Co2ZrSi2 (I4/mmm) by LDA => density of electronic states g(E) within roughly 0.2 eV on either side of the Fermi level 0.502 states/eV per atom
W2MoSi6 (C222), neutral vacant W site (VW), 36-atom supercell, referenced to the pure elements by revPBE (remark: doubtful: it includes the strain energy of another functional's geometry) => E_form 2.14 eV
WTiS4 (Imma) by PBEsol => density of electronic states g(E) within roughly 0.4 eV on either side of the Fermi level 0.480 states/eV per atom
ZrSi2 (Cmcm), (001) surface, 3.7 Å film by r2SCAN => density of electronic states g(E) within roughly 0.2 eV on either side of the Fermi level 0.476 states/eV per atom